DFT results

•Ge≡O3 defect near the GeO2/Ge(111) interface, 5.9 Å into the amorphous GeO2 from interface 2, Fermi level at the VBM of Ge, against H2 molecules; HSE06 (remark: one site in one model; its depth differs with its charge; not checked against measurements); formation energy starting from the H-saturated site, charge state q = +1 0.93 eV